Computed values

Nb2MoCo in P4/mmm
functional: DFT-HSE06
minimum optical phonon frequency ω_min at the Γ point (imaginary modes negative): 121.0 1/cm

Sr2GeSe3 in P-3m1, using the Sr2SnSe3 cell parameters
functional: DFT-PBEsol
mean nearest-neighbour distance: 3.040 Å
mean distance d_avg of the 6 nearest atoms from the Ge site: 2.949 Å

CaMgAsI in R-3m, using the CaMgSbI cell parameters
functional: rVV10
calculated lowest direct bandgap: 1.722 eV

Sc3Pd in Immm
functional: PET-OMat-S (machine-learned potential)
volume per atom: 21.2 Å3/atom

LaNi3Zn2 in Cmmm
functional: MACE-MPA-0 (machine-learned potential)
volume per atom: 15.6 Å3/atom

L12 HfIr3, at a pressure of 2 GPa
functional: DFT (LDA)
N(E) within ~0.2 eV of EF: 0.664 states/eV per atom
mean Fermi speed: 5.277 10⁵ m/s

Nb2W5 in R-3m, -0.5% biaxial strain parallel to (0001)
functional: DFT-HSE06
calculated band gap: 0.00 eV

BS in Fmm2
functional: DD-r2SCANH
calculated lowest direct bandgap: 4.760 eV

Ta4AuC2S in P-6m2
functional: DFT-HSE06
N(E) within ~0.2 eV of EF: 0.234 states/eV per atom

PtAl4 in R-3m
functional: DFT-r2SCAN
mass density: 6.433 g/cc
mean nearest-neighbour distance: 2.676 Å
unit cell dimension a: 2.908 Å
cell parameter along the c axis: 32.03 Å
mean distance d_avg of the 12 nearest atoms from the Pt site: 2.758 Å

TiW4 in R-3m
functional: DFT-r2SCAN
mass density: 16.45 g/cc
mean nearest-neighbour distance: 2.717 Å
unit cell dimension a: 4.461 Å
cell parameter along the c axis: 13.77 Å
mean distance d_avg of the 8 nearest atoms from the W site: 2.735 Å

CaLuSeS in R3m
functional: PET-MAD-S 1.6 (machine-learned potential)
remark: without LO-TO splitting
highest phonon wavenumber at q = 0 (without LO–TO splitting): 268 1/cm